Computed values

compound  space group  case  measured  functional  result
CdBeSe2  P-4m2, #115  neutral cadmium vacancy, 32-atom simulation cell  -  DFT-HSE06  computed widest gap near the Fermi level 1.693 eV; computed gap between filled and empty levels 0.557 eV; net spin moment of the cell 1.998 μB; largest spin moment on one atom 0.270 μB
TiSiC2  P-4m2  As substituting for C, 1 in 16  -  r2SCAN+rVV10  computed widest gap near the Fermi level 0.735 eV; computed gap between filled and empty levels 0.000 eV
ordered In0.5Ga0.25Al0.25P  Amm2, #38  neutral gallium interstitial, 32-atom simulation cell  undoped In0.5Ga0.25Al0.25P (alloy, F-43m): band gap = 2.25 eV (disordered alloy, at direct-indirect crossover composition)  LAK  computed widest gap near the Fermi level 0.977 eV; computed gap between filled and empty levels 0.000 eV
IGZO (InGaZnO4)  R3m, #160  beryllium dopant on an indium site, 1/4 substitution  undoped InGaZnO4 (phase not stated): band gap = 3.4 eV  r2SCAN0  computed widest gap near the Fermi level 2.913 eV; computed gap between filled and empty levels 0.000 eV; net spin moment of the cell 1 μB; largest spin moment on one atom 0.276 μB
ordered K1.5Na0.5PO3F  P-3m1, #164  -  -  vdW-DF-cx  computed widest gap near the Fermi level 4.909 eV; computed gap between filled and empty levels 4.909 eV
Sc3IrO6  R-3  Y substituting for Sc, 1 in 12  -  GW (G0W0@r2SCAN)  computed widest gap near the Fermi level 3.900 eV; computed gap between filled and empty levels 3.900 eV
lithium niobite (LiNbO2)  P63/mmc, #194  indium dopant on a lithium site, 1/8 substitution  -  DFT-HSE06  computed widest gap near the Fermi level 1.838 eV; computed gap between filled and empty levels 1.838 eV
Lu2Ba2O5  Ima2, #46  neutral oxygen vacancy (site 3 of 3), 36-atom simulation cell  -  DSH  computed widest gap near the Fermi level 3.139 eV; computed gap between filled and empty levels 2.216 eV